* CF2C(O)O adsorbed on the Ir (100) facet: r2SCAN+rVV10//rev-vdW-DF2 (remark: the same calculation in rev-vdW-DF2 missed its lab check) formation energy relative to H2O(g), CH4(g), HF(g) and H2(g) 3.69 eV
* amorphous In-Ga-Zn oxide (In:Ga:Zn = 1:3:6), O atom (of a hydroxyl; neighbours Ga at 1.87 Å (which has 5 O), Zn at 2.05 Å (4 O); H at 1.022 Å; 1.02 Å from the defect) at interstitial H (charge +1; as a hydroxyl; nearest metals Ga at 2.4 Å, Ga at 2.5 Å, Zn at 2.6 Å, Zn at 2.7 Å and Ga at 2.9 Å), 1 eV broadening, energy scale calibrated to ZnO's measured peak: r2SCAN with half a core hole (remark: not checked against measurements; a learned potential made the glass) peak absorption cross section at the oxygen K edge (1st peak out of 3) 0.69 Mb, σ_peak (O K-edge, 2nd of 3 peaks) 0.74 Mb, O K-edge XANES peak cross-section (peak 3 of 3) 1.54 Mb
* MgCl2(10-14), ligand transfer Cl* + HI → I* + HCl, which hands I to a top Mg atom (originally bonded to 5 Cl), 1.56 nm² cell: rev-vdW-DF2//r2SCAN+rVV10 (remark: r2SCAN+rVV10 missed its lab check on barriers; a lower path may exist; the saddle may be that of another motion) activation barrier relative to the adsorbed state 0.81 eV, energy of the TS referenced to the separated reactants 0.53 eV, backward barrier from the adsorbed product state 0.21 eV
* near-interface O vacancy in Al2SiO5/GaN(0001), depth 1.1 Å in a-Al2SiO5 from interface 2 (N-face GaN (000-1) against Al2SiO5), site coordinated by 2 Al and 1 Si: HSE06 hybrid DFT (remark: one site in one model; a lower structure may be missing; this method missed its lab check; includes rebonding) ΔQ = (Σ mi ΔR_i²)^½ between charge states +2 and 0 9.2 amu^½ Å
* S diffusion along the (20-21)[1-210] symmetric tilt grain boundary in hcp Ru: DFT (PBEsol) (remark: the same calculation in r2SCAN missed its lab check) migration energy of the S–vacancy pair on Ru sites along [1-210] 1.79 eV, migration energy of the S–vacancy pair on Ru sites along [10-1-4] 3.58 eV, Em^[1-210] (S interstitial/interstitialcy) 1.26 eV, Em^[10-1-4] (S interstitial/interstitialcy) 3.47 eV
* oxidative-addition intermediate in the homogeneous gas reaction between RuCl2(CO)2 and CH4 that produces RuH(CH3)Cl2(CO)2, S = 0, new bonds formed and old bonds not yet broken: ωB97X-D3(BJ) length of the C–H bond that is cleaved in the reaction 1.12 Å, C-H Mayer bond order (bond broken by the reaction) 0.85, Ru–C distance (bond formed in the reaction) 2.59 Å, Mayer bond order of the new Ru–C bond made by the reaction 0.20, Ru–H distance (bond formed in the reaction) 2.05 Å, Mayer bond order of the new Ru–H bond made by the reaction 0.11
* reaction Rh(C2H4)2(acac)* → Rh(CH3C(O)CHC(CH2)O)(C2H4)2* + H* on Rh(211) precovered with 11.2 H per nm², 1.78 nm² cell, acac: acetylacetonate: rev-vdW-DF2 C-H separation at the saddle point for the dissociating bond 1.46 Å, ν_imag of the transition state (magnitude, slab frozen) 870 1/cm, q_Bader(ads) at the TS -0.15 e, zero-point energy contribution to the forward activation barrier -0.13 eV
* Si2H6(ad) → 2 SiH3(ad) on Si-terminated NiSi2(111), precovered with 15.6 Si per nm², lateral cell area: 1.15 nm²: optB88-vdW//rev-vdW-DF2 (remark: the same calculation in rev-vdW-DF2 missed its lab check on clean surfaces' barriers) activation energy from the adsorbed reactant 1.21 eV, transition-state energy relative to the gas-phase reactant 0.82 eV, TS energy shift, covered minus clean surface, gas-referenced 0.33 eV
* single-layer GeSe with the SnS-type structure, at -2% biaxial strain, in a form that is relaxed from a start with the two planes slid opposite ways, and the metals close together between the chalcogens, on the polar form's lattice: DFT (PBEsol) (remark: not checked against measurements) energy difference ΔE relative to the polar phase 89.73 meV per 4-atom cell
* wurtzite ZnO(10-10) hydroxylated to 3.0 terminal and 3.0 bridging OH plus 3.0 adsorbed H2O per nm², Ta atom (in C8H24N4Ta; bonded to 4 N, and to O of the surface) of the adsorbed product of the step O-H* + Ta(NMe2)5 → O-Ta(NMe2)4* + HNMe2, at a coverage of 0.75/nm²: r2SCAN ΔSCF on r2SCAN+rVV10 geometries (remark: its lab check passed, but had no case like this; its calibration, in a metal, may not carry over; the product may have lower forms; less sure for a transition metal in a compound) binding energy Eb of the tantalum 4f7/2 level with respect to the vacuum level of the surface without adsorbates (calibrated to one measured line) 29.01 eV
* iodine-assisted abstraction NH3* + I* → NH2* + HI* on Mo(321) precovered with 6.3 I per nm², lateral cell area: 1.11 nm²: RPBE//rev-vdW-DF2 (remark: not checked against measurements; an adsorbed state may be short-lived) ΔEr (each adsorbed species calculated separately) 1.23 eV
* amorphous In-Ga-O with In:Ga = 3:1, O atom (bonded to 4 In at 2.15 to 2.20 Å), pristine, quenched model 8: LAK on r2SCAN geometries (remark: such values missed their lab check; a learned potential made the glass) C_Q (e²qQ/h) of ¹⁷O 1.14 MHz
* 4H-SiC [P63mc], Be on Si's site next to Ga on Si's site, 4H polytype, charge -1, on the Si site with 4 C at 1.89 to 1.90 Å, atom: Be with 4 C at 1.82 to 2.20 Å, part of the defect: HSE06 ΔSCF on r2SCAN geometries (remark: such values missed their lab check, which had only other elements; the ground state's spin is unsure) Be 1s XPS chemical shift vs. Be on the Si site (q = -2) 0.89 eV
* BPSG (Si28B6P4O75 model, Si:B:P = 14:3:2), reaction P=O + H2 → P(H)-OH of one molecule with one P=O bond, at one 1.46 Å bond picked for a low transition state, with the attacked P bonded to O at 1.46, O at 1.55, O at 1.57 and O at 1.57 Å, and the double bond's O to 1 P: rev-vdW-DF2 on r2SCAN+rVV10 geometries (remark: not checked against measurements; the glass is a bond-switching model) energy of the pre-reaction complex relative to the gas-phase molecule and the bare glass 0.28 eV
* monoclinic hafnia [P21/c], Li_i-Sn_Hf associate, charge 0, spin 1/2, about C1 symmetry, nucleus: Li with 5 O at 1.84 to 2.22 Å, 1 Sn at 2.40 Å and 2 Hf at 2.66 to 2.82 Å, part of the defect, 2.4 Å from the atom with the most spin: PBEsol on HSE06 geometries (remark: this charge is never the stable one) ⁷Li isotropic hyperfine coupling constant 5.71 MHz, anisotropic ⁷Li hyperfine constant b (A∥ = a + 2b) 1.58 MHz, ⁷Li quadrupolar coupling constant CQ 0.17 MHz, spin-up minus spin-down electron count in the atom's Voronoi cell 0.021 electrons
* Si0.5Ge0.5(100), with OH on each dimer's Si and H on its Ge, on alternate sides of the row, gain peak (mostly the antisymmetric C-H stretch of CH3 bonded to Si) in the infrared difference spectrum (after less before, reacting groups only, field normal to the surface, 20 cm-1 line width) of the step O-H* + SiMe3(NMe2) → O-SiMe3* + HNMe2, A_cell = 1.2 nm²: r2SCAN+rVV10 (remark: one random arrangement of the alloy; the product may have lower forms) harmonic frequency 3076 1/cm
* amorphous In-Ga-Zn-O (In:Ga:Zn = 3:2:1), H atom (neighbours In at 1.85 Å (which has 5 O), In at 1.89 Å (5 O); nearest O at 2.43 and 2.45 Å) at interstitial H (charge -1; as H on metal; nearest metals In at 1.9 Å, In at 1.9 Å, Zn at 2.3 Å, In at 2.7 Å and Ga at 3.3 Å): r2SCAN meta-GGA (remark: such values missed their lab check, which had only other elements; a learned potential made the glass; usually not the lowest form at this charge) ²H quadrupolar coupling constant (C_Q) 0.048 MHz, electric-field-gradient (EFG) asymmetry η 0.67
* rutile stannic oxide, Ca_Sn, total magnetization (μB): 3 for q = +1, 2 for q = 0: DD-r2SCAN (remark: the spin is unsure) ΔQ in the one-dimensional configuration coordinate diagram (+1/0) 3.08 amu^½ Å, max. atomic displacement, +1/0 0.16 Å
* α-aluminum oxide [R-3c], As_O, total magnetization (μB): 1 for q = 0, 0 for q = -1: DD-r2SCAN charge-state transition level (0/1-) referenced to the VBM 5.73 eV, charge-state transition level (0/1-) under the CBM 4.42 eV
* wurtzite gallium(III) nitride [P63mc], Mn_Ga-F_N associate, charge -1, spin 5/2, about C1 symmetry, nucleus: Mn with 3 N at 2.04 to 2.09 Å and 1 F at 2.09 Å, part of the defect and with the most spin: DD-PBE0 on HSE06 geometries (remark: transition-metal guests' couplings missed their lab check; the orbital term is left out, and may be large) A_iso(⁵⁵Mn) -87.0 MHz, ⁵⁵Mn anisotropic hyperfine coupling b (A∥ = a + 2b) -2.97 MHz
* hydroxylated monoclinic ZrO2(-111), with 4.5 bridging OH per nm², N atom (bonded to 3 C; one of 2 alike) of intact adsorbed 1,3-dimethylimidazol-2-ylidene, coverage 0.75 per nm²: r2SCAN ΔSCF on r2SCAN+rVV10 geometries (remark: not checked against measurements; a bond of the surface opens) N 1s binding energy shift with respect to the N atom bonded to 3 C in IMe vapour 0.00 eV, initial-state part of the N 1s shift (relative to N bonded to 3 C in gaseous IMe) 1.21 eV, final-state (screening) part of the N 1s shift (relative to N bonded to 3 C in gaseous IMe) -1.21 eV
* gas-phase formation of Hf(OH)3Cl and HCl from Hf(OH)2Cl2 and H2O by protonolysis: ωB97X-D3(BJ) entropy of reaction at 298 K and 1 bar 5.2 J/(mol K), zero-point energy correction to the reaction enthalpy -9.6 kJ mol⁻¹
* reaction Hf(NH2)Cp2Cl2* → Hf(NH2)Cp2Cl* + Cl* on Hf/N-terminated HfN(100): rev-vdW-DF2 (remark: this method missed its lab check; an adsorbate's ring lies on the surface, and has nearly left its metal) activation energy from the adsorbed reactant 0.49 eV
* substitutional Cu at a Si site of the coincidence interface joining Si-terminated NiSi2(111) to N-terminated TiN(111), area per solute 0.88 nm², supercell with 7:12 surface cells, rotation angle 10.9°, in-plane strains in TiN of -2.8% and -2.8%: DFT (PBEsol) (remark: the same calculation in r2SCAN missed its lab check; an idealized interface, with no sites tried inside the TiN; the conductor would break within itself first; the fracture surfaces are metastable) Rice-Wang ΔW_sep per solute, solute retained on the cleaved NiSi2 surface (< 0 embrittling) -0.56 eV
* Al2O3 on a 4H-SiC(0001) substrate, O atom (bonded to 4 Al at 1.84 to 2.20 Å; 4.3 Å from the defect's centre; 3.1 Å into the amorphous Al2O3 from the interface at the Si face (0001) of 4H-SiC) at an O vacancy (charge +2; 5.3 Å into the amorphous Al2O3 from the interface at the C face (000-1) of 4H-SiC) in a stack: r2SCAN ΔSCF on HSE06 geometries (remark: atoms' shifts narrowly missed their lab check; one small model of the interface; includes a wider rearrangement of the stack; not converged with the cell's size) O 1s core-level shift relative to the same atom in the defect-free structure 1.60 eV
* bixbyite In2O3 [Ia-3], Ga on In's site next to interstitial F, charge 0, spin 1/2, on the In site with 6 O at a mean 2.18 Å, about C1 symmetry: DD-PBE0 on HSE06 geometries spin population summed over all F atoms 0.05 electrons, spin population summed over all Ga atoms -0.01 electrons, spin population summed over all In atoms -0.01 electrons, spin population summed over all O atoms 0.97 electrons
* splitting of surface-bound SiHCl3 into adsorbed SiHCl2 and one chlorine adatom on the silicon-terminated (112) face of tetragonal WSi2 precovered with 14.5 fluorine atoms per square nanometer, lateral cell area: 1.24 nm²: RPBE//rev-vdW-DF2 (remark: the layer has a lower arrangement that the search missed; the surface itself rearranges; counts from the reactant's rearranged layer; the top may be too high, as its layer is in a higher form than the reactant's; may include a further rebuilding of the surface; only an estimate, as no saddle converged; it binds differently on the clean surface) TS energy shift, covered minus clean surface, gas-referenced 2.00 eV
* amorphous Ga-Zn-O with Ga:Zn = 1:5, O atom (bonded to 1 Ga and 2 Zn; to 1 Ga and 3 Zn without the defect; 3.69 Å from the defect) at interstitial H (charge -1; as a hydroxyl; nearest metals Ga at 2.3 Å, Zn at 2.6 Å, Zn at 2.7 Å, Ga at 2.7 Å and Ga at 3.4 Å): LAK on r2SCAN geometries (remark: such values missed their lab check; a learned potential made the glass; metals trap two of the electrons, and in HSE06 such forms are almost never as stable as charge +1) C_Q (e²qQ/h) of ¹⁷O 3.91 MHz
* gaseous MoBr5, name: molybdenum pentabromide: binary-encounter-Bethe (BEB) theory on G0W0 levels//ωB97X-D3(BJ) (remark: not checked against measurements) maximum total electron ionization cross section σ_max 27.0 Å², E(σ_max) for electron-impact ionization 61 eV
* bare Ge(100), with buckled dimers (p(2×2)), O atom (in C4H10AlO; bonded to C and Al, and to Ge of the surface) of the adsorbed product of the step AlMe2(OiPr) → AlMe(OiPr)* + Me*, coverage 0.78 per nm²: HSE06 ΔSCF on r2SCAN+rVV10 geometries (remark: its lab check passed, but had no case like this; the product may have lower forms) binding energy Eb of the oxygen 1s level with respect to the vacuum level of the surface without adsorbates (calibrated to one measured line) 537.09 eV
* Ge-site vacancy close to the SiO2/Si0.25Ge0.75(001) interface with relaxed Si0.25Ge0.75, at a depth of 3.3 Å in the Si0.25Ge0.75 from interface 2, with 3 Ge + 1 Si as nearest neighbors: TASK (remark: one site in one model; shallow levels aren't counted; a nearby site is lower; a lower state of another sort isn't counted) q(EF = E_VBM), Si0.25Ge0.75 0.00 e, stable charge state at the CBM of Si0.25Ge0.75 -2 e
* breaking of the Ga-O bond in a cluster model of Ga2O3, GaCl2(H2O)-OGa(OH)2(H2O), on reaction with F⁻ in the aqueous phase, 3 additional explicit water molecules, 1 M etchant, pathway in which the metal first binds the incoming group: ωB97M-V/SMD//B3LYP-D4 (remark: this method missed its lab check; the metal has fewer neighbors than in many solids, so may react far more easily than its film; the metal may hold too few waters; ωB97M-V's barriers on metals are below measured ones; forms with a further bridge, which can be much lower, were left out) ΔE‡_elec(gas) contribution to ΔG‡ (25 °C) 13.5 kJ mol⁻¹, continuum solvation correction ΔΔG_solv to the free-energy barrier at 25 °C 6.8 kJ mol⁻¹, ΔZPE‡ at 25 °C 0.9 kJ mol⁻¹, thermal enthalpy correction to ΔG‡ (excluding ZPE) at 25 °C -3.1 kJ mol⁻¹, −TΔS contribution to ΔG‡ at 25 °C 7.2 kJ mol⁻¹